We ran ωB97M-V//ωB97X-D3(BJ) on gaseous MnF3 (name: manganese trifluoride) and found that its weight of Mn-centered 3d orbitals in the relaxed anion's excess-electron orbital is 59 %, its weight of F-centered 2p orbitals in the relaxed anion's excess-electron orbital is 39 % and its rms radius of the anion orbital holding the extra electron after geometry relaxation is 1.4 Å. When gaseous MnI(CO)3 (name: tricarbonyliodomanganese) is calculated with ωB97M-V//ωB97X-D3(BJ), the weight of Mn-centered 3d orbitals in the relaxed anion's excess-electron orbital is 62 %, the weight of C-centered 2p orbitals in the relaxed anion's excess-electron orbital is 14 %, the weight of C-centered 2s orbitals in the relaxed anion's excess-electron orbital is 8 %, the weight of O-centered 2p orbitals in the relaxed anion's excess-electron orbital is 6 %, the weight of I-centered 5p orbitals in the relaxed anion's excess-electron orbital is 6 % and the proportion of the added electron's orbital lying outside the occupied shells of the free atoms at the optimized anion geometry is 5 %. When gaseous MnOCl2 (name: dichlorooxomanganese) is calculated with ωB97M-V//ωB97X-D3(BJ) (remark: spin-contaminated), the weight of Mn-centered 3d orbitals in the relaxed anion's excess-electron orbital is 37 %, the weight of O-centered 2p orbitals in the relaxed anion's excess-electron orbital is 35 %, the weight of Cl-centered 3p orbitals in the relaxed anion's excess-electron orbital is 23 % and the rms radius of the anion orbital holding the extra electron after geometry relaxation is 1.8 Å.